Computed values

When antifluorite Mg2C is calculated with r2SCAN, the volume is 13.3 Å³ per atom.

We ran LDA on ordered Sr0.5Ca0.5AgAs0.5P0.5 [P3m1, trigonal] (1/1 superlattice) (remark: doubtful: this method may have relaxed the cell to another structure than the given one) and found that its volume is 21.3 Å³ per atom.

When ordered Hg0.75Zn0.25Se0.5Te0.5 [P3m1, trigonal] is calculated with SCAN, the volume is 30.1 Å³ per atom.

When ordered Al0.5Ga0.5N [P3m1, trigonal] (3/3 superlattice) is calculated with r2SCAN, the volume is 10.9 Å³ per atom.